{"compound": "Nb2Mo2Se5S", "space_group": "Pm, No. 6", "method": "GFN1-xTB (tight binding)", "density of states N(E) averaged over approximately EF ± 0.2 eV [states/eV per atom]": 0.488}
{"compound": "Na3ErV2O8", "space_group": "P21/c, No. 14", "method": "PBE+U", "unit cell dimension a [angstrom]": 5.580, "lattice constant b [angstrom]": 9.830, "cell parameter along the c axis [angstrom]": 8.916, "conventional unit-cell parameter β [deg]": 125.4}
{"compound": "TiNbO4", "space_group": "I41md", "method": "PET-OMat-S (machine-learned potential)", "lowest ω_opt(Γ) (< 0 if imaginary) [cm⁻¹]": 116.8}
{"compound": "BaNaZn2Ge2", "space_group": "P-6m2, No. 187", "method": "PBE", "formation energy from the elements [eV per atom]": -0.25}
{"compound": "TaNbO4", "space_group": "P21/c, No. 14", "system": "biaxial ε∥ = +2.4%, (100) plane", "method": "r2SCAN", "density of states N(E) averaged over approximately EF ± 0.4 eV [states/eV per atom]": 0.382, "average in-plane stress (tensile positive) [GPa]": 9.955}
{"compound": "Cr7AgO12", "space_group": "Im-3, No. 204", "method": "r2SCAN", "net spin moment [Bohr magnetons per atom]": 0.95}
{"compound": "Ca2Mg4AsBi3", "space_group": "Cm, No. 8", "system": "uniaxially strained by -2.4% along [001]", "method": "PBE", "unit cell dimension a [angstrom]": 17.21, "lattice constant b [angstrom]": 4.723, "cell parameter along the c axis [angstrom]": 7.922, "density [g/cm³]": 5.113, "⟨dNN⟩ [angstrom]": 2.880, "shortest bond length from As to its first coordination sphere [angstrom]": 2.685}
{"compound": "kesterite copper zinc tin sulfide", "system": "biaxial ε∥ = -1.6%, (001) plane", "method": "PBEsol", "energy difference ΔE with respect to the unstrained lattice [meV atom⁻¹]": 2.893, "average in-plane stress (tensile positive) [GPa]": -1.418}